DFT results

* ScBe5 (P6/mmm), at the r2SCAN equilibrium geometry: LAK + Boltzmann transport with a constant mean free path (remark: the same calculation in r2SCAN missed its lab check) single-band carrier concentration at 295 K from the absolute value of the mean RH 3.89 ×10²² cm⁻³, Hall mobility at 295 K divided by the mean free path in nm 1.36 cm2/V·s
* CsRh2As2 (I4/mmm), at the r2SCAN equilibrium geometry: r2SCAN + Boltzmann transport with a constant mean free path (remark: this method missed its lab check; so anisotropic that a polycrystal's value can lie far from the mean) single-band carrier concentration at 295 K from the absolute value of the mean RH 0.733 ×10²² cm⁻³, Hall mobility at 295 K divided by the mean free path in nm 3.11 cm2/V·s
* osmium(IV) oxide (Pa-3), at the r2SCAN equilibrium geometry: r2SCAN + spin-orbit coupling + Boltzmann transport with a constant mean free path (remark: the same calculation in r2SCAN missed its lab check) single-band carrier concentration at 295 K from the absolute value of the mean RH 0.719 ×10²² cm⁻³, Hall mobility at 295 K divided by the mean free path in nm 3.64 cm2/V·s
* TaPt3 (Pmmn), structure optimized with r2SCAN, axes chosen so that b > c > a: LAK + Boltzmann transport with a constant mean free path (remark: the same calculation in r2SCAN missed its lab check; so anisotropic that a polycrystal's value can lie far from the mean) single-band carrier concentration at 295 K from the absolute value of the mean RH 4.97 ×10²² cm⁻³, Hall mobility at 295 K divided by the mean free path in nm 0.780 cm2/V·s
* TiOsSi (Ima2), r2SCAN structure, axes c < a < b: r2SCAN + Boltzmann transport with a constant mean free path (remark: this method missed its lab check; the bands' parts of the mean Hall coefficient nearly cancel, so unequal scattering could change even its sign; so anisotropic that a polycrystal's value can lie far from the mean) single-band carrier concentration at 295 K from the absolute value of the mean RH 5.01 ×10²² cm⁻³, Hall mobility at 295 K divided by the mean free path in nm 0.331 cm2/V·s
* Mo3Ir (Pm-3n), at the r2SCAN equilibrium geometry: r2SCAN + spin-orbit coupling + Boltzmann transport with a constant mean free path (remark: the same calculation in r2SCAN missed its lab check; the lattice has imaginary phonons at 295 K in one or more functionals; the mean Hall coefficient's sign depends on the scattering that is assumed) single-band carrier concentration at 295 K from the absolute value of the mean RH 37.7 ×10²² cm⁻³, Hall mobility at 295 K divided by the mean free path in nm 0.149 cm2/V·s
* Pd5TlSe (P4/mmm), r2SCAN structure: r2SCAN + spin-orbit coupling + Boltzmann transport with a constant mean free path (remark: the same calculation in r2SCAN missed its lab check) single-band carrier concentration at 295 K from the absolute value of the mean RH 1.60 ×10²² cm⁻³, Hall mobility at 295 K divided by the mean free path in nm 2.01 cm2/V·s
* Ru3Al2B2 (Cmmm), r2SCAN structure, axes c < a < b: r2SCAN + spin-orbit coupling + Boltzmann transport with a constant mean free path (remark: the same calculation in r2SCAN missed its lab check) single-band carrier concentration at 295 K from the absolute value of the mean RH 13.5 ×10²² cm⁻³, Hall mobility at 295 K divided by the mean free path in nm 0.313 cm2/V·s
* Ca3Cu2Al7 (R-3m), at the r2SCAN equilibrium geometry: PBEsol + Boltzmann transport with a constant mean free path (remark: the same calculation in r2SCAN missed its lab check) single-band carrier concentration at 295 K from the absolute value of the mean RH 4.59 ×10²² cm⁻³, Hall mobility at 295 K divided by the mean free path in nm 0.886 cm2/V·s
* Sr2Rh (Fm-3m), at the r2SCAN equilibrium geometry: r2SCAN + spin-orbit coupling + Boltzmann transport with a constant mean free path (remark: the same calculation in r2SCAN missed its lab check; the lattice has imaginary phonons at 295 K in one or more functionals) single-band carrier concentration at 295 K from the absolute value of the mean RH 5.98 ×10²² cm⁻³, Hall mobility at 295 K divided by the mean free path in nm 0.623 cm2/V·s
* L12 Pt3Zn, at the r2SCAN equilibrium geometry: HSE06 + Boltzmann transport with a constant mean free path (remark: the same calculation in r2SCAN missed its lab check) single-band carrier concentration at 295 K from the absolute value of the mean RH 22.7 ×10²² cm⁻³, Hall mobility at 295 K divided by the mean free path in nm 0.367 cm2/V·s
* AgAuZn2 (Fm-3m), at the r2SCAN equilibrium geometry: HSE06 + Boltzmann transport with a constant mean free path (remark: the same calculation in r2SCAN missed its lab check) single-band carrier concentration at 295 K from the absolute value of the mean RH 11.7 ×10²² cm⁻³, Hall mobility at 295 K divided by the mean free path in nm 0.625 cm2/V·s
* cubic Laves phase Al2Lu, at the r2SCAN equilibrium geometry: LAK + Boltzmann transport with a constant mean free path (remark: the same calculation in r2SCAN missed its lab check) single-band carrier concentration at 295 K from the absolute value of the mean RH 2.02 ×10²² cm⁻³, Hall mobility at 295 K divided by the mean free path in nm 2.21 cm2/V·s
* Pt2Te3 (R-3m), r2SCAN structure: r2SCAN + Boltzmann transport with a constant mean free path (remark: this method missed its lab check; without dispersion, so weakly bound layers or chains may lie too far apart; so anisotropic that a polycrystal's value can lie far from the mean) single-band carrier concentration at 295 K from the absolute value of the mean RH 0.986 ×10²² cm⁻³, Hall mobility at 295 K divided by the mean free path in nm 2.08 cm2/V·s
* A15 Nb3Si, at the r2SCAN equilibrium geometry: HSE06 + Boltzmann transport with a constant mean free path (remark: the same calculation in r2SCAN missed its lab check; the lattice has imaginary phonons at 295 K in one or more functionals) single-band carrier concentration at 295 K from the absolute value of the mean RH 3.93 ×10²² cm⁻³, Hall mobility at 295 K divided by the mean free path in nm 1.64 cm2/V·s
* tetragonal lanthanum carbide, at the r2SCAN equilibrium geometry: HSE06 + Boltzmann transport with a constant mean free path (remark: the same calculation in r2SCAN missed its lab check) single-band carrier concentration at 295 K from the absolute value of the mean RH 2.24 ×10²² cm⁻³, Hall mobility at 295 K divided by the mean free path in nm 2.22 cm2/V·s